DFT results

We ran r2SCAN on Ca1 H6 Sr2 (space group No. 14) and found that its magnetic moment per atom is 0.00 μ_B/atom.

We ran r2SCAN on Ag1 O1 Pt3 (space group No. 147) (remark: the magnetic order is undecided) and found that its magnetic moment per atom is 0.07 μ_B/atom.

We ran r2SCAN on Mn2 Ni1 Sc4 Ti1 (space group No. 166) and found that its magnetic moment per atom is 0.44 μ_B/atom.

When Al3 Mo4 O12 Sc1 (space group No. 148) is calculated with r2SCAN+U, the magnetic moment per atom is 0.00 μ_B/atom.

When B8 N3 Zr7 (space group No. 166) is calculated with r2SCAN, the magnetic moment per atom is 0.00 μ_B/atom.

When Ge1 N4 Zn2 Zr1 (space group No. 164) is calculated with r2SCAN, the magnetic moment per atom is 0.00 μ_B/atom.

When Ca3 Ga1 La1 Sb4 (space group No. 9) is calculated with r2SCAN, the magnetic moment per atom is 0.00 μ_B/atom.

We ran r2SCAN+U on BaCo2GeO6 (space group C2/c) and found that its magnetic moment per atom is 0.00 μ_B/atom.

When krypton(II) fluoride (space group No. 19) is calculated with r2SCAN+rVV10, the magnetic moment per atom is 0.00 μ_B/atom.

We ran r2SCAN on Au1 In1 Zr1 (space group No. 216) and found that its magnetic moment per atom is 0.00 μ_B/atom.

When Ag3InGeO5 (space group P21/m) is calculated with r2SCAN, the magnetic moment per atom is 0.00 μ_B/atom.

We ran r2SCAN on AgPdNbO4 (space group I4/mmm) (remark: the magnetic order is undecided) and found that its magnetic moment per atom is 0.03 μ_B/atom.

We ran r2SCAN on C2 La2 Rh3 (space group No. 1) and found that its magnetic moment per atom is 0.00 μ_B/atom.

We ran r2SCAN+rVV10 on Bi1 Nb1 Se4 (space group No. 194) (remark: the magnetic order is undecided) and found that its magnetic moment per atom is 0.00 μ_B/atom.

We ran r2SCAN on Al1 Au1 O6 W1 (space group No. 51) and found that its magnetic moment per atom is 0.00 μ_B/atom.

When As1 C3 Sc5 (space group No. 63) is calculated with r2SCAN (remark: the magnetic order is undecided), the magnetic moment per atom is 0.11 μ_B/atom.

We ran r2SCAN on Cr2 Ga1 Ge1 (space group No. 139) and found that its magnetic moment per atom is 0.00 μ_B/atom.

We ran r2SCAN+U on PtAu2CrO6 (space group P2/m) (remark: the magnetic order is undecided) and found that its magnetic moment per atom is 0.24 μ_B/atom.

We ran r2SCAN on Co1 Cu3 Pd4 (space group No. 229) and found that its magnetic moment per atom is 0.35 μ_B/atom.

We ran r2SCAN+rVV10 on Ag2 Co1 Ge2 Te5 (space group No. 7) (remark: the magnetic order is undecided) and found that its magnetic moment per atom is 0.10 μ_B/atom.

When Ni1 O6 Si1 W1 (space group No. 33) is calculated with r2SCAN+U (remark: the magnetic order is undecided), the magnetic moment per atom is 0.22 μ_B/atom.

We ran r2SCAN+rVV10 on Nb1 S5 W1 (space group No. 4) and found that its magnetic moment per atom is 0.00 μ_B/atom.

When Ba2 O1 Se1 (space group No. 129) is calculated with r2SCAN+rVV10, the magnetic moment per atom is 0.00 μ_B/atom.

We ran optB86b-vdW on Ac1 In1 S1 Se1 (space group No. 119) and found that its magnetic moment per atom is 0.00 μ_B/atom.

When Cr2 Cu1 O6 (space group No. 136) is calculated with r2SCAN+U+rVV10, the magnetic moment per atom is 0.11 μ_B/atom.

We ran r2SCAN on H2 Hf1 Mn2 Ti2 (space group No. 139) and found that its magnetic moment per atom is 0.49 μ_B/atom.

When Ni1 O4 Se2 Ta2 (space group No. 15) is calculated with r2SCAN, the magnetic moment per atom is 0.00 μ_B/atom.

We ran r2SCAN on Cr2 In1 Nb3 (space group No. 227) and found that its magnetic moment per atom is 0.38 μ_B/atom.

When Cu1 Ni4 Pd4 (space group No. 139) is calculated with r2SCAN (remark: the magnetic order is undecided), the magnetic moment per atom is 0.44 μ_B/atom.

When Fe1 Mo3 O6 (space group No. 7) is calculated with r2SCANh, the magnetic moment per atom is 0.20 μ_B/atom.

When Fe1 Sc1 (space group No. 166) is calculated with r2SCAN, the magnetic moment per atom is 0.83 μ_B/atom.

We ran r2SCAN on Ag2 F4 Rb1 (space group No. 11) (remark: the magnetic order is undecided) and found that its magnetic moment per atom is 0.14 μ_B/atom.